We ran PBEsol on a two-dimensional structure of GeSe₂ (on the lattice of HfSe2) and found that its valence band maximum below the vacuum level is 6.0 eV.
When ZrSSe (#156) is calculated with rVV10, the unit-cell edge length a is 3.761 Å, the c-axis lattice parameter is 6.012 Å, the volumetric mass density is 4.561 g/cm^3 and the average nearest-neighbour interatomic distance is 2.632 Å.
We ran PBEsol on ordered AlAs₀.₈Sb₀.₂ (#119) (remark: without LO-TO splitting) and found that its highest-frequency Γ mode without LO–TO splitting is 374 cm^-1.
When BeLiP (#129) (+0.5% biaxial strain in the (001) plane) is calculated with r2SCAN, the calculated lowest direct band-gap energy E_dir is 1.996 eV.
When a sheet of Mo3WS8 (+1.6% biaxial strain in its plane) is calculated with PBE, the calculated band gap is 1.3 eV.
When GeSb₂Se₄ (#119) is calculated with PBEsol, the formation energy from the elements is -0.2 eV atom⁻¹.
When a two-dimensional structure of ordered Hf₀.₈Ti₀.₂Se₂ is calculated with r2SCAN, the electron affinity is 5.3 eV.
We ran PBE on galena (PbS) (#225) (+3% uniaxial strain along [110]) and found that its volumetric mass density is 7.246 g/cm^3, its average nearest-neighbour interatomic distance is 2.997 Å, its shortest Pb–X distance (X in the first shell) is 2.997 Å, its largest Pb–ligand distance in the first coordination shell is 3.026 Å and its ⟨ε_⊥⟩ is -0.898 %. Measurements on unstrained PbS (Fm-3m) find a density of 7.61 g/cm³ (298 K).
When CsCl-type CsBr (#221) (at 1 GPa) is calculated with GW (G0W0@PBE), the calculated band gap is 6.7 eV. When CsBr (Pm-3m) at ambient pressure is measured, the band gap is 7.5 eV (mean value).
We ran SevenNet-l3i5 (machine-learned potential) on Pt4NiGe5 (P3m1) and found that its lowest q = 0 optical phonon frequency ν_opt (minus sign if imaginary) is 10.62 cm^-1.
We ran PBE on Ti₂BiLiO₆ (#123) and found that its lowest q = 0 optical phonon frequency ν_opt (minus sign if imaginary) is -226.7 cm^-1.
When ordered Sn₀.₂₅Ge₀.₇₅Te₀.₂₅Se₀.₇₅ (#6) is calculated with optB86b-vdW (remark: doubtful: it includes the strain energy of another functional's geometry), the formation energy from the elements is -0.3 eV atom⁻¹.